formula  space group  functional  real dielectric function ε_1(633 nm)  imaginary part of the dielectric constant at a wavelength of 633 nm
Ca₂Cu₄Zn₃Al  #115  r2SCAN  -19  8.8